First-principles data

Task: estimate the PBEsol result for RbAg2CuS2 (rubidium silver copper sulfide) [#139] (on the lattice of RbNa2CuS2) (remark: without LO-TO splitting).
Answer: highest optical phonon frequency at Γ 360 cm-1

Task: estimate the optPBE-vdW result for intermetallic VW [#227] (on the lattice of TaW) (remark: without LO-TO splitting).
Answer: highest optical phonon frequency at Γ 211 cm-1